First-principles data

crystal & space group & case & theory & remark & isotropic ³³S hyperfine coupling a [MHz] & axial ³³S hyperfine coupling b (A∥ = a + 2b) [MHz] \\
\hline
wurtzite AlN & P6$_{3}$mc, #186 & complex formed by N-site S and a vacant Al site, charge -1, spin 1/2, about C1 symmetry, nucleus: S with 3 Al at 2.21 to 2.24 Å, part of the defect, 3.0 Å from the atom with the most spin & DD-PBE0 on HSE06 geometries & the isotropic part lacks core polarization & 24.3 & 4.45 \\
monoclinic HfO$_{2}$ & P2$_{1}$/c, #14 & complex formed by O-site S and Hf-site Ti, charge -2, spin 1, on the O site with 3 Hf at a mean 2.08 Å, about C1 symmetry, nucleus: S with 1 Ti at 2.33 Å and 3 Hf at 2.36 to 3.07 Å, part of the defect, 2.33 Å from the atom with the most spin & PBEsol on HSE06 geometries & the isotropic part lacks core polarization & -5.03 & 0.40 \\
cubic diamond (C) & - & complex formed by a substitutional Ge atom and a substitutional S atom, charge -1, spin 1/2, about Cs symmetry, nucleus: S with 3 C at 1.71 to 1.97 Å and 1 Ge at 1.98 Å, part of the defect, 1.97 Å from the atom with the most spin & DD-PBE0 on HSE06 geometries & the isotropic part lacks core polarization & 111 & 26.3 \\
4H-SiC & P6$_{3}$mc, #186 & complex formed by C-site S and a native C interstitial, 4H polytype, charge +1, spin 1/2, on the hexagonal site of C, about C1 symmetry, nucleus: S with 4 Si at 2.14 to 2.20 Å, part of the defect, 2.68 Å from the atom with the most spin & HSE06 & the isotropic part lacks core polarization & 23.2 & 1.72 \\
low quartz (SiO$_{2}$) & - & complex formed by Si-site Al and O-site S, charge +2, spin 1/2, about C1 symmetry, nucleus: S with 1 O at 1.58 Å and 1 Si at 2.35 Å, part of the defect and with the most spin & DD-PBE0 on HSE06 geometries & the isotropic part lacks core polarization & 49.4 & 83.7 \\
Ge-I & - & complex formed by a substitutional Bi atom and a substitutional S atom, at the measured lattice, charge 0, spin 1/2, about Cs symmetry, nucleus: S with 3 Ge at 2.31 to 2.67 Å, part of the defect, 2.67 Å from the atom with the most spin & HSE06 & this charge is never the stable one; sensitive to the k-mesh; the isotropic part lacks core polarization & 90.0 & 9.86 \\